At the r2SCAN+rVV10 level, PH3 adsorbed on Ir(111), with a quarter layer of O in fcc hollows (2×2) (coverage 0.98 per nm², intact) (remark: at best metastable, as a reacted form is lower in r2SCAN+rVV10) shows a shortest interfacial P-Ir bond, adsorbate P to substrate Ir of 2.24 Å and a largest adsorption-induced change in P-H bond length of -0.010 Å.